DFT results

CH3NHCH2 adsorbed on Rh(111) | rev-vdW-DF2 (remark: this method missed its lab check) | ΔE_form with CH4, NH3 and H2 gases as the energy reference: 0.85 eV
CH2CCH adsorbed on Mo(111) | rev-vdW-DF2 (remark: this method missed its lab check) | formation energy w.r.t. CH4(g) + H2(g): 1.85 eV
O interstitial in low-density amorphous InGaZnO4 (5.53 g/cm³), at a site where it rests at charge 0 as a peroxide ion, with O bonded to Zn at 2.05 Å, Zn at 2.05 Å, Zn at 2.35 Å, and O bonded to Zn at 2.14 Å, In at 2.20 Å, In at 2.26 Å, Fermi level at the conduction band minimum, against ½O2 | HSE06 (remark: a learned potential made the glass; not checked against measurements, and a related check on crystals missed; one site in one model) | formation energy in charge state 0: 1.07 eV | formation energy in charge state -2: -0.92 eV
CHC(C)C(CH3)CO/Ru(10-15) adsorption system | rev-vdW-DF2 (remark: this method missed its lab check) | ΔE_form with CH4, H2O and H2 gases as the energy reference: 4.99 eV
SiHI2 adsorbed on the NiSi (010) facet terminated by nickel and silicon (b axis shortest, c axis longest) | RPBE//rev-vdW-DF2 (remark: the same calculation in rev-vdW-DF2 missed its lab check; a bond is so stretched that an adsorbate may be little more than its pieces; some starts fell apart, so it may be short-lived) | ΔE_form with HI, SiH4 and H2 gases as the energy reference: -1.55 eV